According to r2SCAN ΔSCF, Be on the C site in 4H-SiC (4H polytype, charge -2, on the C site with 4 Si at 1.89 Å, atom: Be with 4 Si at 1.95 Å, part of the defect) (remark: such values missed their lab check, which had only other elements; metastable, as the same atoms form a lower defect; functionals differ on Be's initial-state shifts) has an initial-state Be 1s binding-energy shift with respect to the Be_Si defect with charge -2 of -3.43 eV and a final-state relaxation contribution to the Be 1s BE shift (reference: Be on the Si sublattice at charge -2) of -0.74 eV.
According to r2SCAN ΔSCF, Be on the In site next to Se on the P site in ZB InP (charge 0, atom: Be with 3 P at 2.21 Å and 1 Se at 2.47 Å, part of the defect) (remark: such values missed their lab check, which had only other elements; one k-point can split like atoms by about 0.3 eV; functionals differ on Be's initial-state shifts) has an initial-state Be 1s binding-energy shift with respect to the Be_In defect with charge -1 of 0.50 eV and a final-state relaxation contribution to the Be 1s BE shift (reference: Be on the In sublattice at charge -1) of 0.15 eV.